First-principles data

HCl adsorbed at 0.6 nm⁻² on hydroxylated bixbyite In₂O₃(111) bearing 3.4 bridge-bonded OH per nm², 1.78 nm² cell by r2SCAN+rVV10 (remark: a rebuilt layer, which a real surface needn't reach; from a provisional projection) => ICOHP_avg,before of retained In–O back bonds for surface In that ends up bonded to 1 added Cl -3.42 eV, back-bond strength as mean ICOHP after modification, intact In–O bonds of surface In bonded to 1 added Cl -3.52 eV
amorphous InGaZnO₄ with a low mass density of 5.53 g cm⁻³, O atom (bonded to 1 In, 1 Ga and 2 Zn; 2.71 Å from the defect) at an O vacancy (charge 0; the missing O was bonded to 1 In, 1 Ga and 1 Zn; nearest metals Zn at 1.4 Å, Ga at 1.7 Å, In at 1.9 Å, Zn at 2.8 Å and Zn at 3.4 Å) by DFT-r2SCAN (remark: such values missed their lab check; a learned potential made the glass) => nuclear quadrupole coupling constant C_Q of ¹⁷O -2.98 MHz, asymmetry parameter η of the electric field gradient tensor 0.49
amorphous HfO2 with 6.7 OH per nm², reaction Si(nBu)(OH)3 → C4H11O3Si* + H* (by O-H scission; Si(nBu)(OH)3 = butyltrihydroxysilane), 1.19 nm² cell by HSE06-D3(BJ)//r2SCAN+rVV10 (remark: r2SCAN+rVV10 missed its lab check on barriers; one patch of a glass that a learned potential made; other bonds change too) => transition-state energy relative to the adsorbed state 0.32 eV, apparent barrier (transition state vs. separated reactants) -1.69 eV
the gas-phase ion-pair formation e⁻ + SnCl3(NC4H8) → SnCl3⁻ + NC4H8⁺ (rearranged) + e⁻, ligand: pyrrolidino by PBE0-D3(BJ)//ωB97X-D3(BJ) (remark: not checked against measurements) => thermodynamic threshold energy at 0 K 3.61 eV
single Pd vacancy at the mixed Pd/Si-terminated Pd₂Si(11-21) surface (Fe₂P type), top atoms shifted to the lowest form found in the cut's own cell by RPBE + transition-state theory with r2SCAN vibrations (remark: the same calculation in r2SCAN missed its lab check on pure metals' adatoms; the vibrations may not be converged with the k-points; the crystal distorts easily, so it may depend on the cell; may be far off, as the crystal is nearly unstable; the path runs obliquely to this direction) => log10 of the defect diffusion coefficient along [11-2] in cm²/s at 300 °C -9.9, log10 [δ_sD_s (cm³/s)] along [11-2], 100 °C, stoichiometric compound -29.5, log10 [δ_sD_s (cm³/s)] along [11-2], 300 °C, stoichiometric compound -22.6, log10 [δ_sD_s (cm³/s)] along [11-2], 400 °C, stoichiometric compound -20.7
zinc-blende InP in F-43m, No. 216, Ag replacing In (Ag(In)), charge -2, no free-carrier scattering, 1e20 defects/cm³ by r2SCAN + T-matrix and Boltzmann transport (remark: this method missed its lab check on dopants that give free carriers; the defect's scattering is probably a little low; the change in the bonds probably reaches beyond the atoms calculated) => lattice thermal conductivity κL at room temperature including only the force-constant perturbation of the defect 29.1 W/(m K)
layered hexagonal phase of GaN with a lanthanum cation fraction of 16.7%, constrained to stay flat, clamped to the wurtzite phase's (0001) plane at +2% biaxial strain, one quasi-random Ga40La8N48 cell by r2SCAN+rVV10 => effective number of nearest neighbors of Ga 3.4, average bond length lav of Ga 1.922 angstrom, effective number of nearest neighbors of La 4.2, average bond length lav of La 2.356 angstrom, effective number of nearest neighbors of N 2.9, average bond length lav of N 1.925 angstrom
4H-CSi in P6₃mc, No. 186, Re replacing C (Re(C)), on the 2a site with 4 Si neighbours at a mean 1.89 Å by G0W0 from r2SCAN + r2SCAN relaxation energies (remark: spin-orbit coupling matters here, and is left out; less sure for a partly filled d or f shell; the host's gap may be too narrow; not converged with the cell's size; not checked against measurements) => charge-state transition level (0/-1) referenced to the VBM 2.59 eV
α-quartz O₂Si in P3₂21, No. 154, C replacing O neighboring Hf replacing Si (C(O)–Hf(Si)), charge +1, C1 symmetry, atom: the defect's C, with 1 O, 1 Si and 1 Hf as neighbours by DFT-r2SCAN => highest single-atom vibrational wavenumber with all other atoms frozen 1099 cm^-1, ν̃_E (intermediate-stiffness axis, all other atoms fixed) 675 cm^-1, Einstein-oscillator wavenumber ν̃_E for one atom vibrating along its axis of smallest force constant in an otherwise rigid lattice 380 cm^-1
Mo(110) (clean surface), N atom (bonded to 2 C and Ta; one of 2 alike) of intact adsorbed Ta(NMe2)5, coverage 0.89 per nm² by RPBE ΔSCF on r2SCAN+rVV10 geometries (remark: not checked against measurements; partly dissociated, with a bond stretched by over 18%; at best metastable, as a reacted form is lower; the hole is probably overscreened in this small cell; a charge-transfer final state, so the main line may lie higher) => core-level N 1s binding-energy shift (relative to N bonded to 2 C and Ta in gaseous Ta(NMe2)5, 1.45, 1.45 and 1.98 Å from its heavy neighbours, after adding the adsorbate-free surface's work function) -0.81 eV
N on O's site in a stack of amorphous SiO2 between W(110) electrodes with 1.8 more O per nm², 9.2 Å from the electrode's outer plane at interface 1, in the amorphous SiO2, at a site bonded to 2 Si, 8.8×10¹³ per cm² by LAK (remark: one site in one model; unstable Bader basins) => number of electrons transferred from the defect to the electrode (Bader) -0.40, Bader partial charge of N -2.36 e
In-Zn-O in the amorphous phase (In:Zn at. ratio 5:1), Zn atom (bonded to 4 O; 2.95 Å from the defect) at interstitial H (charge -1; as H on metal; nearest metals In at 1.9 Å, In at 2.3 Å, Zn at 2.6 Å, Zn at 2.9 Å and In at 3.2 Å) by LAK on r2SCAN geometries (remark: such values missed their lab check; a learned potential made the glass; usually not the lowest form at this charge) => C_Q(⁶⁷Zn) 25.7 MHz
H-terminated Si(100)-(2×1), one H per dimer atom, after substituting I for 0.8 H per nm², removal of one surface atom as SiI(g), 1.18 nm² cell by r2SCAN+rVV10 (remark: not checked against measurements; an upper bound) => lowest-energy removal cost among the sites examined, any ligands taken off the surface 6.37 eV
reaction Ru(EtCp)2* → Ru(cyclo[C(CHCH3)CHCHCHCH])(EtCp)* + H* on Ru(0001) precovered with 3.8 NH per nm², 1.59 nm² cell by r2SCAN+rVV10//rev-vdW-DF2 (remark: the same calculation in rev-vdW-DF2 missed its lab check on clean surfaces' barriers; any barrier to entering the layer is left out) => ETS relative to the gas-phase reactant -0.71 eV
wurtzite AlN, Fe replacing Al (Fe(Al)), in its lowest form at each charge by DFT-HSE06 (remark: not checked against measurements) => charge-state +1 relaxation volume, Fermi level pinned to the valence band edge 1.3 Å^3, V_rel (q = +1, EF = CBM) 8.3 Å^3, dE_f/dε_∥ ((001) biaxial strain, tension positive, charge state +1, EF = E_VBM) -1 meV/%, slope of defect formation energy vs. tensile strain, uniaxial stress along [100], charge +1, Fermi level at the valence band edge 0 meV/%
3C-GaP, F replacing P (F(P)), neutral, F relaxed off the site, like an interstitial beside a vacancy by PBEsol (partly with r2SCAN force constants) + T-matrix and Boltzmann transport (remark: the same calculation in r2SCAN missed its lab check; rough, as an atom is too loosely held to be harmonic) => defect concentration at which κ_latt(300 K) is 10% below its defect-free value 1.3e+18 cm^-3, defect concentration at which κ_latt(300 K) is 50% below its defect-free value 2.5e+19 cm^-3
pair of neutral Sc and Xe atoms in vacuum, lowest electronic state found, classical scattering by the repulsive part of the potential, by centre-of-mass energy by scalar-relativistic LDA (remark: not checked against measurements) => transport cross-section σtr at E = 100 eV 5.04 Å², transport cross-section σtr at E = 300 eV 2.97 Å², transport cross-section σtr at E = 1000 eV 1.48 Å², transport cross-section σtr at E = 3000 eV 0.746 Å²
the gas-phase reaction Ti(NMe2)3(OtBu) → Ti(NMe2)3 + OtBu by a collision-limit estimate on r2SCAN-D4//PBE0-D3(BJ) (remark: not checked against measurements) => log₁₀ of the upper-bound high-pressure-limit rate coefficient in s⁻¹ at 200 °C -29.9, log₁₀ of the upper-bound high-pressure-limit rate coefficient in s⁻¹ at 300 °C -21.3, log₁₀ of the upper-bound high-pressure-limit rate coefficient in s⁻¹ at 400 °C -15.2
A-La₂O₃, Ge replacing La neighboring N replacing O (Ge(La)–N(O)), charge +2, at a 4-fold site of O, C1 symmetry by DFT-r2SCAN (remark: further local modes may be missing) => N-O bond distance at the defect site 1.513 angstrom, total spin magnetic moment 0 μB
TiBr₄ on an initially clean (010) face of NiSi, orthorhombic Pnma cell, shortest axis b, coverage 0.89 per nm², reacted: split into TiBr3 (on Ni and Si) and Br (on Si), 1 Br-Ti bond opened by vdW-DF2 (remark: not checked against measurements; the thin slab distorts; the surface is metastable, as it has a lower form; other products may be lower) => ΔE_ads, reactive, from the gas phase (exothermic < 0) -0.88 eV
one Ti atom on free-standing monolayer 1H-MoS2 with O in place of both S atoms of one column by RPBE on r2SCAN+rVV10 geometries (remark: the same calculation in r2SCAN+rVV10 missed its lab check; a lower state that displaces an atom of the sheet isn't counted) => Eb at the lowest-energy site, relative to the free atom (positive = bound) 3.02 eV, relative energy of the deepest site (zero: adatom on pristine sheet) -0.94 eV
one Zr atom on free-standing pristine monolayer GaS by HSE06+rVV10 on r2SCAN+rVV10 geometries (remark: the same calculation in r2SCAN+rVV10 missed its lab check; the atom pulls one of the sheet's from its place; a lower state that displaces an atom of the sheet isn't counted) => Eb at the lowest-energy site, relative to the free atom (positive = bound) 3.27 eV
bare W(110), reaction [C2H3O2]* + Mo(cht)(CO)3 → [C2H3O2]Mo(cht)(CO)2* + CO (Mo(cht)(CO)3 = tricarbonyl(cycloheptatriene)molybdenum) at a full inhibitor layer of acetic acid (bound by AcOH → C2H3O2* + ½ H2; 7.4 per nm²), less one molecule per cell,, 1.48 nm² cell by optB88-vdW//r2SCAN+rVV10 (remark: not checked against measurements) => adsorbed-product state energy with respect to the isolated reactants 1.38 eV, reaction energy from the separated reactants to the separated products 1.57 eV
(3-aminopropyl)triethoxysilane adsorbed on β-Si3N4(0001) with 6.0 NH2 and 6.0 NH per nm², coverage 0.67 per nm², intact by r2SCAN+rVV10 => shortest H···N hydrogen-bond distance in N-H···N, adsorbate as donor 2.03 angstrom